At the r²SCAN level, Ca₂Mn₃CuGe₄ in P4̄m2, no. 115 shows a C11 of 141 GPa, a C12 of 23.4 GPa, a C13 of 43.5 GPa, a C33 of 148 GPa, a C44 of 50.3 GPa and a C66 of 36.7 GPa.
At the r²SCAN+rVV10 level, GeSb₄S₇ in P2₁/m, no. 11 shows a C11 of 44.9 GPa, a C12 of 25.3 GPa, a C13 of 13.5 GPa, a C22 of 96.1 GPa, a C23 of 15.2 GPa and a C33 of 32.6 GPa.
At the r²SCAN+rVV10 level, Y₄SiAsTe₂ in P2/m, no. 10 shows a C44 of 59.2 GPa, a C55 of 59.1 GPa, a C66 of 48.4 GPa, a C15 of -19.4 GPa, a C25 of 19.2 GPa and a C35 of -0.2 GPa.
At the r²SCAN+rVV10 level, Rb2AgAsS4 in P-1 shows a C11 of 42.2 GPa, a C12 of 15.8 GPa, a C13 of 12.5 GPa, a C22 of 40.0 GPa, a C23 of 12.3 GPa and a C33 of 35.2 GPa.
At the r²SCAN+U level, Ni₂PtF₈ in C2/m, no. 12 shows a C44 of 28.4 GPa, a C55 of 22.9 GPa, a C66 of 23.5 GPa, a C15 of 18.4 GPa, a C25 of -9.9 GPa and a C35 of -3.6 GPa.
At the r²SCAN+U level, double perovskite bismuth nickel manganese oxide in P2₁/c, no. 14 shows a C44 of 87.6 GPa, a C55 of 72.1 GPa, a C66 of 73.2 GPa, a C15 of 4.4 GPa, a C25 of 16.8 GPa and a C35 of 15.8 GPa.
According to r²SCAN, Hf2NbGa2 in P4/mbm has a C11 of 251 GPa, a C12 of 68.4 GPa, a C13 of 96.0 GPa, a C33 of 200 GPa, a C44 of 114 GPa and a C66 of 92.1 GPa.
At the r²SCAN+rVV10 level, Sr2ZnSb2 in Cmc21 shows a C11 of 87.2 GPa, a C12 of 28.6 GPa, a C13 of 27.4 GPa, a C22 of 65.6 GPa, a C23 of 27.2 GPa and a C33 of 41.3 GPa.
According to r²SCAN, Ca₂Pd₆As in C2/m, no. 12 has a C46 of -5.0 GPa.
According to r²SCAN+rVV10, Ba₂HOBr in P3m1, no. 156 has a C11 of 61.3 GPa, a C12 of 29.9 GPa, a C13 of 25.9 GPa, a C33 of 64.1 GPa, a C44 of 22.3 GPa and a C14 of -6.4 GPa.
At the r²SCAN+rVV10 level, C₇H₁₁NO₄S in P1̄, no. 2 shows a C44 of 5.3 GPa, a C55 of 9.5 GPa, a C66 of 7.8 GPa, a C14 of -0.1 GPa, a C15 of -1.9 GPa and a C16 of 0.0 GPa.
According to r²SCAN+rVV10, Y₄GeBiSe₂ in P2/m, no. 10 has a C11 of 126 GPa, a C12 of 37.2 GPa, a C13 of 46.9 GPa, a C22 of 131 GPa, a C23 of 50.6 GPa and a C33 of 119 GPa.
According to r²SCAN+U, holmium cobaltite in Pnma, no. 62 has a C11 of 340 GPa, a C12 of 144 GPa, a C13 of 191 GPa, a C22 of 420 GPa, a C23 of 137 GPa and a C33 of 336 GPa.
According to r²SCAN, C14 PrMn₂ has a C11 of 90.4 GPa, a C12 of 25.1 GPa, a C13 of 26.2 GPa, a C33 of 100 GPa and a C44 of 35.3 GPa.
At the r²SCAN level, Cr3TaS8 in R-3m shows a C11 of 84.2 GPa, a C12 of 39.5 GPa, a C13 of 28.5 GPa, a C33 of 99.8 GPa, a C44 of 25.6 GPa and a C14 of 2.5 GPa.
According to r²SCAN, SrY₅Mg₆ in Immm, no. 71 has a C44 of 39.3 GPa, a C55 of 9.6 GPa and a C66 of 39.2 GPa.
At the r²SCAN+rVV10 level, SbI₃Br₂Cl₆ in P1̄, no. 2 shows a C24 of 1.0 GPa, a C25 of 2.1 GPa, a C26 of -0.3 GPa, a C34 of 3.5 GPa, a C35 of 4.8 GPa and a C36 of -1.7 GPa.
At the r²SCAN level, LaPdCd in P6̄2m, no. 189 shows a C11 of 102 GPa, a C12 of 59.0 GPa, a C13 of 64.8 GPa, a C33 of 102 GPa and a C44 of 31.9 GPa.
At the r²SCAN level, Ba2Ni4Ga3Sn in P-4m2 shows a C11 of 114 GPa, a C12 of 49.8 GPa, a C13 of 47.3 GPa, a C33 of 58.7 GPa, a C44 of 23.6 GPa and a C66 of 12.4 GPa.
At the r²SCAN level, Ta₄FeP in P4/mcc, no. 124 shows a C11 of 384 GPa, a C12 of 143 GPa, a C13 of 157 GPa, a C33 of 380 GPa, a C44 of 118 GPa and a C66 of 126 GPa.
According to r²SCAN, ScHfNi in Pnma, no. 62 has a C44 of 57.3 GPa, a C55 of 28.4 GPa and a C66 of 56.9 GPa.
According to r²SCAN, Cr₅B₂P in I4/mcm, no. 140 has a C11 of 435 GPa, a C12 of 78.1 GPa, a C13 of 62.1 GPa, a C33 of 357 GPa, a C44 of 161 GPa and a C66 of 151 GPa.
At the r²SCAN level, Li₂PdGa in F4̄3m, no. 216 shows a C11 of 90.9 GPa, a C12 of 67.0 GPa and a C44 of 54.9 GPa.
At the r²SCAN level, La2RuPt3Si4 in P-4m2 shows a C11 of 270 GPa, a C12 of 101 GPa, a C13 of 110 GPa, a C33 of 232 GPa, a C44 of 90.2 GPa and a C66 of 81.0 GPa.
According to r²SCAN+rVV10, Ta₂PtS₇ in C2/m, no. 12 has a C46 of -11.2 GPa.
At the r²SCAN level, Y₂ScAuO in P4/mmm, no. 123 shows a C11 of 189 GPa, a C12 of 37.8 GPa, a C13 of 77.4 GPa, a C33 of 186 GPa, a C44 of 54.7 GPa and a C66 of 58.4 GPa.
At the r²SCAN+rVV10 level, ordered VSe₁.₅S₀.₅ in P6̄m2, no. 187 shows a C11 of 150 GPa, a C12 of 46.6 GPa, a C13 of 12.1 GPa, a C33 of 43.0 GPa and a C44 of 9.8 GPa.
According to r²SCAN, YSc₄Rh₅ in P4/mmm, no. 123 has a C11 of 225 GPa, a C12 of 91.5 GPa, a C13 of 110 GPa, a C33 of 213 GPa, a C44 of 51.5 GPa and a C66 of 50.8 GPa.
According to r²SCAN, HfNb₂Sb in Cmcm, no. 63 has a C44 of 49.5 GPa, a C55 of 104 GPa and a C66 of 26.3 GPa.
According to r²SCAN+U, Zn2NiWO6 in P21/c has a C11 of 287 GPa, a C12 of 135 GPa, a C13 of 114 GPa, a C22 of 345 GPa, a C23 of 131 GPa and a C33 of 262 GPa.
According to r²SCAN, rutile-type ruthenium dioxide has a C11 of 308 GPa, a C12 of 243 GPa, a C13 of 194 GPa, a C33 of 542 GPa, a C44 of 125 GPa and a C66 of 238 GPa.
According to r²SCAN, Zr₄WC₅ in R3̄m, no. 166 has a C11 of 494 GPa, a C12 of 126 GPa, a C13 of 149 GPa, a C33 of 488 GPa, a C44 of 198 GPa and a C14 of 15.0 GPa.